amorphous Ga-Zn oxide (Ga:Zn = 2:1), O atom (bonded to 2 Ga and 1 Zn at 1.80 to 1.96 Å), defect-free, quenched sample 7; LAK on r²SCAN geometries (remark: such values missed their lab check; a learned potential made the glass); C_Q(¹⁷O): 4.01 MHz
amorphous indium gallium zinc oxide with an atomic ratio of In:Ga:Zn = 5:1:3, O atom (bonded to 3 In and 1 Ga; 3.99 Å from the defect) at an O vacancy (charge 0; the missing O was bonded to 2 In and 2 Zn; nearest metals Zn at 1.5 Å, In at 1.9 Å, In at 2.0 Å, Zn at 2.9 Å and Zn at 3.5 Å); LAK on r²SCAN geometries (remark: such values missed their lab check; a learned potential made the glass; the structure isn't a minimum in HSE06); C_Q(¹⁷O): 2.58 MHz
splitting of SiF2(CH3)2* into co-products SiF2CH3* and CH3* on the (111) face of platinum; rev-vdW-DF2 (remark: this method missed its lab check); activation barrier relative to the adsorbed reactant: 1.13 eV; apparent activation energy relative to the gas-phase reactant: 0.74 eV
amorphous indium gallium zinc oxide with an atomic ratio of In:Ga:Zn = 2:1:1, Zn atom (bonded to 4 O; to 5 O without the defect; 2.19 Å from the defect) at an O vacancy holding one H (charge -1; as H on metal; the missing O was bonded to 3 In and 1 Zn; nearest metals In at 1.8 Å, In at 2.1 Å, Zn at 2.2 Å, In at 2.3 Å and Ga at 3.2 Å); r²SCAN (remark: such values missed their lab check; a learned potential made the glass; it may ionize in a larger cell; metals trap two of the electrons, and in HSE06 such forms are almost never as stable as charge +1); C_Q (e²qQ/h) of ⁶⁷Zn: 43.6 MHz; EFG tensor asymmetry: 0.13